Computed values

MN15 gives Mg2SSe [R-3m] a calculated bandgap of 4.77 eV.

DD-PBE0+SOC gives SbP3O4F4 [P1] (on the lattice of AsP3O4F4) a calculated bandgap of 6.12 eV.

evGW0@r2SCAN predicts that WMo3SSe7 [P3m1] (at 6 GPa) has a calculated bandgap of 0.75 eV.

optB86b-vdW gives HfPS [P4/nmm] a calculated bandgap of 0.00 eV.

DFT-LDA gives MgSe₂ [R3̄m] (+2.4% (0001) biaxial strain) a calculated bandgap of 0.00 eV.

HSE gives K₂Li₄BiAs [Pmm2] a calculated bandgap of 0.83 eV.

GGA-PBEsol predicts that InGa₂As₃ [P6₃mc] has a calculated bandgap of 0.00 eV.

GGA-PBEsol predicts that L12 Mg₃In has a calculated bandgap of 0.00 eV. When Mg3In (Pm-3m) is measured, the band gap is 0 eV (AuCu3 type, a metal, no gap).